First-principles data

r2SCAN+rVV10 with HSE06 band edges gives aluminum replacing magnesium (Al_Mg) in MgBa2As2 (Cmc21, No. 36) (in the growth that favours it most) a ΔEf(q = +1) with the Fermi energy at the VBM of -0.45 eV, a ΔEf(q = 0) with the Fermi energy at the VBM of 0.99 eV and a ΔEf(q = -1) with the Fermi energy at the VBM of 2.85 eV. r2SCAN+rVV10 with HSE06 band edges gives a selenium vacancy (V_Se) in PdGeSeS2 (C2/m, No. 12) (in the growth that favours it most) (remark: further charges may be stable) a ΔEf(q = 0) with the Fermi energy at the VBM of 1.58 eV, a ΔEf(q = -1) with the Fermi energy at the VBM of 3.17 eV and a ΔEf(q = -2) with the Fermi energy at the VBM of 4.96 eV.